First-principles data

Q: What does rev-vdW-DF2 give for an Al/Cu-terminated η2-CuAl(001) slab (axes b < c < a) with adsorbed NO (surface cell area 1.23 nm²) (remark: not checked against measurements; the surface itself rearranges; at best metastable in rev-vdW-DF2)?
A: The coverage-averaged adsorption energy at 5.7/nm², per adsorbate, negative when stable is -2.63 eV.

Q: What does RPBE//rev-vdW-DF2 give for an adsorbed layer of 1,3-C6H8 on Rh(100) (1.16 nm² cell, chd: 1,3-cyclohexadiene) (remark: not checked against measurements)?
A: The coverage-averaged adsorption energy at 0.9/nm², per adsorbate, negative when stable is -1.02 eV, the coverage-averaged adsorption energy at 1.7/nm², per adsorbate, negative when stable is -0.86 eV and the coverage-averaged adsorption energy at 3.4/nm², per adsorbate, negative when stable is -0.02 eV.